Ta2NbCo3Si3 (Pnma), (021) surface, no spin; r²SCAN; work function 4.61 eV
scheelite-type KReO4; r²SCAN; net magnetic moment 0.00 μB/atom
orthorhombic MgSiN2 (Pna21), (100) surface; r2SCAN+rVV10; surface energy 2.28 J/m2
tetragonal Nb2Mo2N3 (I4/mmm); r²SCAN; calculated band gap 0.00 eV
cubic YCu3V4O12 (Im-3); r²SCAN; net magnetic moment 0.10 μB/atom
orthorhombic Ti21Ge11 (Amm2), neutral V_Ti defect, Ti-rich growth conditions; r²SCAN; formation energy 1.12 eV
SrLaMgSbO6 (P21), (111) surface; r²SCAN; surface energy 1.41 J/m2
orthorhombic Ba2TeO5 (Pnma); r²SCAN; bulk modulus 90 GPa